Computed values

compound & symmetry & system & theory & remark & isotropic ⁴⁵Sc hyperfine coupling constant A_iso [MHz] & ⁴⁵Sc dipolar hyperfine coupling constant T (A_∥ = a_iso + 2T) [MHz] \\
\hline
monoclinic zirconium dioxide & P21/c & C atom occupying an O lattice site next to a Sc atom occupying a Zr lattice site (C_{O}–Sc_{Zr}), charge 0, spin 1/2, on the O site with 3 Zr at a mean 2.09 Å, about C1 symmetry, nucleus: Sc with 6 O at 2.07 to 2.26 Å and 1 C at 2.30 Å, part of the defect, 2.3 Å from the atom with the most spin & r²SCAN on HSE06 geometries & transition-metal guests' couplings missed their lab check; this charge is never the stable one & 6.07 & 7.73 \\